Computed values

A B_i center in indium arsenide (charge +1) was studied in r2SCAN, where its d_NN(B–As) equals 1.84 angstrom, its d_NN(B–In) equals 2.26 angstrom and its 2nd to 4th shortest B–In interatomic distance equals 3.22 angstrom.